DFT results

compound & case & functional & remark & lg(k/s⁻¹) for passage over the barrier at 25 °C & lg(k/s⁻¹) for passage over the barrier at 250 °C & lg(k/s⁻¹) for passage over the barrier at 600 °C \\
\hline
mono-Br-terminated Si(100)-(2×1) (one Br bonded to each dimer atom) & etch step (*Si)SiBr3 → *SiBr + SiBr2(g) (SiBr2 leaving; once the site has reacted with 2 HBr), 1.18 nm² cell & transition-state theory on r²SCAN+rVV10 & this method missed its lab check on barriers; includes the strain of a crowded layer & -7.3 & 1.6 & 6.4 \\